[TASK] regular Si atom (as a self-trapping site) near the interface of nitrided SiO2 on Si(001), d = 1.3 Å from interface 1 into a-SiO2, first shell 2 N / 2 O (remark: one site in one model; shallow levels aren't counted): equilibrium charge state for any Fermi level position in the Si gap = 0.00 e
[DFT-r2SCAN] a Si vacancy near the interface of Si3N4 on Si(111), 1.7 Å into the Si from interface 1, at a site bonded to 4 Si (remark: one site in one model; shallow levels aren't counted; the defect moves or rebonds away from this site): equilibrium charge state for any Fermi level position in the Si gap = 0.00 e
[TASK] N dangling bond (backed by two Si) with O in place of the N near the interface of Si2N2O on Si(001), at a depth of 0.4 Å in amorphous Si2N2O from interface 1 (remark: one site in one model; shallow levels aren't counted): equilibrium charge state for any Fermi level position in the Si gap = 0.00 e
[HISS] V_O close to an interface of Si(001)/SiO2/Al-doped HfO2, 0.5 Å into the amorphous SiO2 from interface 2, the first interface of SiO2 with HfO2 (remark: one site in one model; shallow levels aren't counted): equilibrium charge state for any Fermi level position in the Si gap = 0.00 e
[TASK] interstitial O near the interfaces of Hf0.5Zr0.5O2 over SiO2 on Si(001), 1.7 Å into the amorphous Hf0.5Zr0.5O2 from interface 2, the first interface of SiO2 with Hf0.5Zr0.5O2, bonded to 1 Si + 1 Zr at charge -2 (remark: one site in one model; shallow levels aren't counted; the defect moves or rebonds away from this site): equilibrium charge state for any Fermi level position in the Si gap = -2 e